{"compound": "tetragonal LuAu4(1 0 1) surface", "space_group": "I4/m", "system": "10.5 Å thick layer", "method": "r²SCAN", "E_surf [J m⁻²]": 1.3}
{"compound": "monoclinic Pd5AuAl6(0 0 1) surface", "space_group": "P2/m", "system": "6.5 Å thick layer", "method": "HSE", "remark": "doubtful: it includes the strain energy of another functional's geometry", "E_surf [J m⁻²]": 1.3}
{"compound": "rhombohedral BiInO3(11-20) surface", "space_group": "R3c", "system": "11.7 Å thick layer", "method": "r2SCAN+D3(BJ)", "E_surf [J m⁻²]": 1.3}
{"compound": "tetragonal Sr8Ca(1 0 1) surface", "space_group": "I4/mmm", "system": "10.6 Å thick layer", "method": "PET-OMat-S (machine-learned potential)", "E_surf [J m⁻²]": 0.3}
{"compound": "α-PbO2(0 1 0) surface", "system": "5.9 Å thick layer", "method": "r²SCAN", "E_surf [J m⁻²]": 1.1}
{"compound": "tetragonal NiB(1 1 0) surface", "space_group": "I41/amd", "system": "4.1 Å thick layer", "method": "r²SCAN", "E_surf [J m⁻²]": 1.6}
{"compound": "Ca3MgIn4", "space_group": "P4/mmm", "system": "(110) surface, 10.5 Å film", "method": "GGA-PBEsol", "remark": "doubtful: the cells may differ in a second way, such as a distortion that only some of them made, so their differences needn't come from the stated change", "E_surf [J m⁻²]": 0.6}
{"compound": "Ta2Ru3Al", "space_group": "P4/mmm", "system": "(101) surface, 11.8 Å film", "method": "HSE", "remark": "doubtful: it includes the strain energy of another functional's geometry", "E_surf [J m⁻²]": 3.0}
{"compound": "orthorhombic Sc2Te3(0 1 0) surface", "space_group": "Immm", "system": "8.7 Å thick layer", "method": "HISS", "remark": "doubtful: it includes the strain energy of another functional's geometry", "E_surf [J m⁻²]": 0.3}
{"compound": "tetragonal Co2CuAl3(1 1 0) surface", "space_group": "P4/mmm", "system": "4.0 Å thick layer", "method": "MACE-MPA-0 (machine-learned potential)", "E_surf [J m⁻²]": 1.8}
{"compound": "rhombohedral Pb3Sn2Se5(11-20) surface", "space_group": "R-3m", "system": "4.3 Å thick layer", "method": "LDA", "remark": "doubtful: it includes the strain energy of another functional's geometry", "E_surf [J m⁻²]": 0.3}
{"compound": "trigonal Hf2Ta2CN3(11-20) surface", "space_group": "P-3m1", "system": "4.6 Å thick layer", "method": "PET-OMat-S (machine-learned potential)", "E_surf [J m⁻²]": 2.3}
{"compound": "rhombohedral LaTlSSe(11-20) surface", "space_group": "R3m", "system": "10.7 Å thick layer", "method": "LDA", "remark": "doubtful: it includes the strain energy of another functional's geometry", "E_surf [J m⁻²]": 0.7}
{"compound": "B19 MoRh", "space_group": "Pmma", "system": "(100) surface, 11.0 Å film", "method": "HSE", "remark": "doubtful: it includes the strain energy of another functional's geometry", "E_surf [J m⁻²]": 2.6}
{"compound": "trigonal SrMg2As2(10-11) surface", "space_group": "P-3m1", "system": "6.8 Å thick layer", "method": "HISS", "remark": "doubtful: it includes the strain energy of another functional's geometry", "E_surf [J m⁻²]": 0.5}
{"compound": "orthorhombic ordered Ta0.75Nb0.25P(1 0 0) surface", "space_group": "Imm2", "system": "8.2 Å thick layer", "method": "HSEsol", "remark": "doubtful: it includes the strain energy of another functional's geometry", "E_surf [J m⁻²]": 3.0}
{"compound": "MgMn2F6", "space_group": "R-3", "system": "(10-11) surface, 9.2 Å film", "method": "HSE", "E_surf [J m⁻²]": 0.4}
{"compound": "ZrAuIn", "space_group": "P-62m", "system": "(10-10) surface, 6.2 Å film", "method": "HSE", "remark": "doubtful: it includes the strain energy of another functional's geometry", "E_surf [J m⁻²]": 1.7}
{"compound": "monoclinic SrSbO2Cl(0 1 0) surface", "space_group": "P21/m", "system": "12.5 Å thick layer", "method": "r2SCAN+rVV10", "E_surf [J m⁻²]": 0.6}
{"compound": "rhombohedral B5SbAs4(11-20) surface", "space_group": "R3m", "system": "5.2 Å thick layer", "method": "vdW-DF-C09", "remark": "doubtful: it includes the strain energy of another functional's geometry", "E_surf [J m⁻²]": 1.7}
{"compound": "monoclinic ZrTi3V2C6(1 0 0) surface", "space_group": "C2/m", "system": "13.7 Å thick layer", "method": "HSE", "remark": "doubtful: it includes the strain energy of another functional's geometry", "E_surf [J m⁻²]": 3.6}
{"compound": "NiCu2Al", "space_group": "I4/mmm", "system": "(100) surface, 7.0 Å film", "method": "vdW-DF2", "remark": "doubtful: it includes the strain energy of another functional's geometry", "E_surf [J m⁻²]": 1.2}
{"compound": "tetragonal Ba2Au5Ga(1 0 0) surface", "space_group": "I4mm", "system": "9.8 Å thick layer", "method": "HSE", "remark": "doubtful: it includes the strain energy of another functional's geometry", "E_surf [J m⁻²]": 0.6}
{"compound": "tetragonal Ag5Cu(1 1 0) surface", "space_group": "P4/mmm", "system": "8.1 Å thick layer", "method": "HISS", "remark": "doubtful: it includes the strain energy of another functional's geometry", "E_surf [J m⁻²]": 0.9}
{"compound": "rhombohedral SrPdF6(11-20) surface", "space_group": "R-3m", "system": "3.6 Å thick layer", "method": "r2SCAN+rVV10", "E_surf [J m⁻²]": 0.4}
{"compound": "rhombohedral HfZrCS(11-20) surface", "space_group": "R3m", "system": "10.1 Å thick layer", "method": "HSE", "remark": "doubtful: it includes the strain energy of another functional's geometry", "E_surf [J m⁻²]": 2.5}
{"compound": "monoclinic MgAgF4(0 0 1) surface", "space_group": "P21/c", "system": "8.1 Å thick layer", "method": "HSE12", "remark": "doubtful: it includes the strain energy of another functional's geometry", "E_surf [J m⁻²]": 0.5}
{"compound": "monoclinic Ca2ZnNAs(1 0 0) surface", "space_group": "P21/m", "system": "6.3 Å thick layer", "method": "SOGGA", "remark": "doubtful: it includes the strain energy of another functional's geometry", "E_surf [J m⁻²]": 0.8}
{"compound": "triclinic LiCl2(1 0 0) surface", "space_group": "P-1", "system": "14.0 Å thick layer", "method": "BLYP+D3", "remark": "doubtful: it includes the strain energy of another functional's geometry", "E_surf [J m⁻²]": 0.3}
{"compound": "rhombohedral LaBiO3(10-11) surface", "space_group": "R-3", "system": "10.2 Å thick layer", "method": "r²SCAN", "E_surf [J m⁻²]": 0.8}
{"compound": "lacunar spinel V4GeSe8", "space_group": "F-43m", "system": "(001) surface, 15.1 Å film", "method": "PET-OMat-S (machine-learned potential)", "E_surf [J m⁻²]": 0.2}
{"compound": "orthorhombic SrMg2Pt(0 0 1) surface", "space_group": "Cmcm", "system": "16.2 Å thick layer", "method": "PET-MAD-S 1.6 (machine-learned potential)", "E_surf [J m⁻²]": 0.7}